First-principles data

According to r2SCAN meta-GGA, the (100) surface of tellurium trioxide (TeO$_3$) (#227) has a surface energy of 0.97 J/m². At the r2SCAN+rVV10 level, CuBi3 (Cmce) shows a magnetic moment of 0.00 μB per atom. According to diffusion Monte Carlo on cohesion (with LDA's fixed nodes), rhombohedral CaSiF6 (R-3, #148) has a cohesive energy by diffusion Monte Carlo of 5.29 eV per atom. At the r2SCAN meta-GGA level, Nb$_3$Mn$_3$C (#227) (NM calculation) shows a density of 8.23 g/cm³, a cohesive energy of 5.33 eV/atom and a states at Fermi level of 1.196 per eV per atom. According to r2SCAN meta-GGA, NiPd2Hg (P4/mmm) has a magnetic moment of 0.00 μB per atom. At the r2SCAN+rVV10 level, the (001) surface of SrAgCuSiSe$_4$ (#82) shows a surface energy of 0.45 J/m². According to r2SCAN+U, CuTi$_3$O$_6$ (#51) (NM calculation) has a density of 4.34 g/cm³ and a states at Fermi level of 0.048 per eV per atom. At the r2SCAN+DMFT at 600 K with a fixed double counting, paramagnetic level, Ti$_2$Al$_4$C$_5$ (#166) shows a paramagnet's gap by DMFT of 0.0 eV, a mass enhancement by DMFT of 1.04, a largest instantaneous local moment along one axis by DMFT of 1.47 μB and a paramagnet's largest lasting local moment along one axis by DMFT of 0.00 μB. At the r2SCAN meta-GGA level, TaIr12In3B2 (R3m) shows a volume of 14.5 Å³ per atom. At the r2SCAN+rVV10 level, Nb9VO25 (P-1) shows a magnetic moment of 0.00 μB per atom. According to r2SCAN meta-GGA, Mn$_4$Ni$_3$Al (#44) has a largest atomic moment of 3.59 μB, a magnetisation of 0.98 T, a size of the spin polarisation at Fermi level of 33 % and a lead of parallel spins over the best other order of -149 meV per magnetic atom. According to r2SCAN+U, LiAlMo$_4$O$_8$ (#26) has a bulk modulus of 167 GPa.